Calculations on Zr2N2Te (P63/mmc, no. 194) with PET-OMAD-S (machine-learned potential) yield a polycrystalline shear modulus in the Voigt-Reuss-Hill approximation of 67.46 GPa, a Hill-averaged Young's modulus of 173.8 GPa, an elastic stiffness constant C11 of 232.5 GPa, an elastic stiffness constant C12 of 117.7 GPa, an elastic stiffness constant C13 of 79.88 GPa and an elastic stiffness constant C33 of 215.4 GPa.
With SevenNet-l3i5 (machine-learned potential), we obtain for a platinum atom occupying a gold lattice site in La2AuGe (P4/mmm, no. 123) (site fraction 1/8) a ΔE_sub of -0.58 eV.
Calculations on Rh4NiIn5 (P4/mmm, no. 123) with MACE-MPA-0 (machine-learned potential) yield a bulk modulus K of 137 GPa.
Calculations on the TiAl8(001) surface (I4/mmm, no. 139) (7.8 Å slab) with PET-MAD-S 1.6 (machine-learned potential) yield a surface energy per unit area of 1.35 J/m2.
Calculations on a platinum atom occupying a silver lattice site in Mo6CoAg (Pm-3, no. 200) (site fraction 1/4) with PET-OMat-S (machine-learned potential) yield a ΔE_sub of -2.21 eV.
Calculations on Ta3Nb2Ge (Cmmm) with DFT (r2SCAN) yield a density of states within about 0.4 eV of the Fermi energy of 0.713 states/eV per atom and a ΔE_mix vs. Cmmm Nb5Ge and Cmmm Ta5Ge of 3.374 meV atom⁻¹.
Calculations on a magnesium atom occupying an indium lattice site in Ca2Zn2In (P4/mbm, no. 127) (site fraction 1/6) with DFT (LDA) yield a density of states within about 0.4 eV of the Fermi energy of 0.615 states/eV per atom.
Calculations on the (101) surface of Sc8InS4 (I4/m) (6.9 Å film) with MVS yield a computed energy gap of 0.00 eV.